{"compound": "bare Ag(111)", "system": "ordered monolayer of the thiol C6H5F9S (R-SH → RS* + ½ H2, R = 1H,1H,2H,2H-perfluorohexyl), 2.32 molecules per nm², 1 per cell", "method": "r2SCAN+rVV10 on rev-vdW-DF2 geometries", "remark": "not checked against measurements", "WF of the uncoated surface [eV]": 4.53}
{"compound": "bare W(110)", "system": "ordered monolayer of the alkyne C14H26 (R-C≡CH → RCC* + ½ H2, R = dodecyl), 3.54 molecules per nm², 1 per cell", "method": "optB88-vdW on rev-vdW-DF2 geometries", "remark": "not checked against measurements; noisy by about 0.05 eV", "WF of the uncoated surface [eV]": 5.06}
{"compound": "bare Cu(111)", "system": "ordered monolayer of the thiol C11H24S (R-SH → RS* + ½ H2, R = undecyl), 4.55 molecules per nm², 1 per cell", "method": "r2SCAN+rVV10 on rev-vdW-DF2 geometries", "remark": "not checked against measurements", "WF of the uncoated surface [eV]": 4.96}
{"compound": "clean Ru(0001) single-crystal surface", "system": "ordered monolayer of the carboxylic acid C12H24O2 (R-COOH → RCOO* + ½ H2, R = undecyl), 3.97 molecules per nm², 1 per cell", "method": "optB88-vdW on rev-vdW-DF2 geometries", "remark": "not checked against measurements; noisy by about 0.05 eV", "WF of the uncoated surface [eV]": 5.32}
{"compound": "bare Au(111)", "system": "ordered monolayer of the thiol C2H6S (R-SH → RS* + ½ H2, R = ethyl), 3.92 molecules per nm², 2 per cell", "method": "r2SCAN+rVV10 on rev-vdW-DF2 geometries", "remark": "not checked against measurements; without the herringbone reconstruction", "WF of the uncoated surface [eV]": 5.30}
{"compound": "clean Co(0001) single-crystal surface", "system": "ordered monolayer of the carboxylic acid C9H18O2 (R-COOH → RCOO* + ½ H2, R = octyl), 3.81 molecules per nm², 1 per cell", "method": "optB88-vdW on rev-vdW-DF2 geometries", "remark": "not checked against measurements; noisy by about 0.05 eV", "WF of the uncoated surface [eV]": 5.23}
{"compound": "clean Mo(110) single-crystal surface", "system": "ordered monolayer of the carboxylic acid C13H23F3O2 (R-COOH → RCOO* + ½ H2, R = 12,12,12-trifluorododecyl), 4.09 molecules per nm², 2 per cell", "method": "rev-vdW-DF2", "remark": "not checked against measurements", "WF of the uncoated surface [eV]": 4.84}
{"compound": "pristine TiN(100)", "system": "ordered monolayer of the phosphonic acid C12H27O3P (R-PO(OH)2 → RPO3H* + ½ H2, R = dodecyl), 3.2 molecules per nm², 2 per cell", "method": "optB88-vdW on rev-vdW-DF2 geometries", "remark": "not checked against measurements; noisy by about 0.05 eV", "WF of the uncoated surface [eV]": 3.19}